Computed values

NiSi [Pnma, no. 62], He bound to the Si vacancy by PBEsol on rescaled r²SCAN geometries (remark: not checked against measurements) -> log10 of the vacancy concentration per host atom required to trap 50% of the He at 100 °C -31.7, log10 of the vacancy concentration per host atom required to trap 50% of the He at 400 °C -18.0, log10 of the vacancy concentration per host atom required to trap 50% of the He at 800 °C -11.6
TiSi2 [Fddd], He trapped at a vacancy of Ti by PBEsol on rescaled r²SCAN geometries (remark: not checked against measurements) -> log10 of the vacancy concentration per host atom required to trap 50% of the He at 100 °C -36.8, log10 of the vacancy concentration per host atom required to trap 50% of the He at 400 °C -20.3, log10 of the vacancy concentration per host atom required to trap 50% of the He at 800 °C -12.6
TaN [P-6m2, no. 187], He bound to the N vacancy by r²SCAN+rVV10 on rescaled r²SCAN geometries (remark: not checked against measurements) -> log10 of the vacancy concentration per host atom required to trap 50% of the He at 100 °C -22.8, log10 of the vacancy concentration per host atom required to trap 50% of the He at 400 °C -13.2, log10 of the vacancy concentration per host atom required to trap 50% of the He at 800 °C -8.9
CuAl2 [I4/mcm], He trapped at a vacancy of Al by RPBE on rescaled r²SCAN geometries (remark: not checked against measurements) -> log10 of the vacancy concentration per host atom required to trap 50% of the He at 100 °C -18.1, log10 of the vacancy concentration per host atom required to trap 50% of the He at 400 °C -10.3, log10 of the vacancy concentration per host atom required to trap 50% of the He at 800 °C -6.7